Simulation summary

We ran PBEsol on Y2In4O9 in Cm and found that its E<sub>form</sub> is -2.29 eV/atom. We ran r²SCAN on an Al<sub>Co</sub>[0] center in tetragonal AlCo<sub>2</sub>GaMn<sub>2</sub>Ti<sub>2</sub> in #115 (simulation box of 32 atoms) (remark: doubtful) and found that its electronic density of states near the Fermi level (within about 0.4 eV) is 0.767 states/eV per atom, its DOS spin polarization near E<sub>F</sub> is -33.19 %, its net spin magnetisation per cell is 30.3 Bohr magnetons and its maximum local spin moment is 3.520 Bohr magnetons. When hexagonal ScTe in #194 is calculated with HISS, the electronic density of states near the Fermi level (within about 0.4 eV) is 0.483 states/eV per atom. We ran HSE06 on tetragonal ordered Sn<sub>0.25</sub>Si<sub>0.25</sub>Ge<sub>0.5</sub> in #115 and found that its calculated width of the largest electronic gap close to E<sub>F</sub> is 0.446 eV and its calculated energy separation between the highest filled and lowest empty states is 0.446 eV. We ran PBEsol on a Vac<sub>Se</sub>[0] center (next to 2 Ti and 1 V) in a sheet of HfSe<sub>6</sub>TiV (27-atom host supercell, chemical potentials taken from the elemental phases) and found that its E<sub>form</sub> is 1.84 eV. We ran r²SCAN on a (11-20)-oriented trigonal IrLaO<sub>6</sub>Sb surface in #149 (slab thickness = 10.6 Å) and found that its electron affinity χ is 5.23 eV. We ran HSE06 on the (010) surface of Cd3S2Se in Cc (10.9 Å film) and found that its calculated smallest valence-to-conduction band gap at the same k-point is 2.274 eV. When a (010)-oriented monoclinic C<sub>2</sub>HfN<sub>2</sub>Nb<sub>3</sub> surface in #8 (slab thickness = 6.1 Å) is calculated with PBEsol+DMFT, the largest screened d-shell local moment in the paramagnetic phase is 0.127 Bohr magnetons, the largest instantaneous d-shell magnetic moment is 1.642 Bohr magnetons and the m*/m<sub>band</sub> is 1.066. When an As<sub>N</sub> center (site 1 of 2) in arsenopyrite-type IrN<sub>2</sub> (1/32 substitution) is calculated with r²SCAN, the calculated width of the largest electronic gap close to E<sub>F</sub> is 0.336 eV and the calculated energy separation between the highest filled and lowest empty states is 0.336 eV. We ran HSE06 on the (100) surface of AgBO2 in C2/c (8.7 Å film) and found that its mean nearest-neighbour distance is 1.642 Å, its film thickness t from the outermost nuclear positions is 7.283 Å and its minimum nearest-neighbour distance is 1.462 Å. When Sn3Ge7Si2 in C2 is calculated with HSE12s, the electronic density of states near the Fermi level (within about 0.4 eV) is 0.021 states/eV per atom. When monoclinic Al<sub>2</sub>Co<sub>3</sub>Rh<sub>3</sub> in #6 is calculated with PET-OMat-S (machine-learned potential), the volume is 12.8 Å^3/atom. We ran r²SCANh on a neutral Nb vacancy (site 1 of 2) in K3TaNb2O9 in Pm (30-atom cell) and found that its calculated width of the largest electronic gap close to E<sub>F</sub> is 0.933 eV, its calculated energy separation between the highest filled and lowest empty states is 0.000 eV, its net spin magnetisation per cell is 5 Bohr magnetons and its maximum local spin moment is 1.060 Bohr magnetons. We ran r²SCAN+rVV10 on a Pb<sub>Ga</sub> center in tetragonal Cu<sub>2</sub>GaMn in #123 (1/8 substitution) and found that its substitutional energy is 1.59 eV. We ran PBEsol on a neutral O vacancy (4-fold site) in BaSrGa4O8 in P-31m (42-atom cell) and found that its calculated width of the largest electronic gap close to E<sub>F</sub> is 2.528 eV and its calculated energy separation between the highest filled and lowest empty states is 2.528 eV. We ran r²SCAN+rVV10 on a Ru<sub>Al</sub>[0] center in orthorhombic AlGaPdRu in #47 (32-atom host supercell, chemical potentials taken from the elemental phases) and found that its E<sub>form</sub> is 3.33 eV.